Y-Mg-Tl compound Y3MgTl2 (space group P-3m1) by GGA-PBEsol → volumetric mass density 7.478 g/cc, average distance from each atom to its closest neighbor 3.151 angstrom, length of lattice vector a 5.250 angstrom, cell length c 6.510 angstrom, average nearest-neighbor distance around Tl (CN = 8) 3.218 angstrom, average nearest-neighbor distance around Mg (CN = 8) 3.279 angstrom